DFT results

Compound	Symmetry	System	Theory	Remark	Formation energy from the elements [eV atom⁻¹]	observed
MnNiO2	P3m1	-	AM05	doubtful: it includes the strain energy of another functional's geometry	-0.80	-
ordered GeS₀.₃₇₅Se₀.₆₂₅	C2/m	-	PBE	-	-0.22	-
CuCl	P4₂/ncm	-	PET-MAD-S 1.6+D3(BJ) (machine-learned potential)	-	-0.54	CuCl (nantokite, F-43m): formation enthalpy = -137.2 kJ/mol (298 K)
ordered InP₀.₆As₀.₄	Imm2	-	r²SCAN	-	-0.38	-
TiCaO₂Se	P3m1	-	MACE-MPA-0 (machine-learned potential)	-	-2.52	-
PdPtSe₂S₂	P1̄	-	rev-vdW-DF2	-	-0.30	-
Zn₄Mg₃O₇	Cm	Cm chemical order, 43% hetero-pairs	PBEsol	-	-2.00	-
W3Mn	Pm-3n	-	PBE	doubtful	0.08	-
Zn₅MgS₆	Cm	-	PET-OMat-S (machine-learned potential)	-	-0.91	-
SnBiInTe4	R3m	-	PBEsol	doubtful: it includes the strain energy of another functional's geometry	-0.33	-
GaAlAs2	P2/m	-	PBE	doubtful: it includes the strain energy of another functional's geometry	-0.21	-
ordered W₀.₅Mo₀.₅Te₂	Pm	-	PBE	doubtful: it includes the strain energy of another functional's geometry	-0.09	-
Pb₂SiC	R3m	-	MACE-MPA-0 (machine-learned potential)	doubtful: it relaxed to a cell whose proportions differ from the given one's by over 8%	0.72	-
LiZrSiAs	P4/nmm	-	LDA	doubtful: it includes the strain energy of another functional's geometry	-0.89	-
ordered GaSe₀.₅S₀.₅	P6̄m2	P6̄m2 chemical order, 0% hetero-pairs	PBE+D4	doubtful: it includes the strain energy of another functional's geometry	-0.62	-
PtTaSe₄	P2/m	-	PET-MAD-S 1.6 (machine-learned potential)	doubtful: it includes the strain energy of another functional's geometry	-0.57	-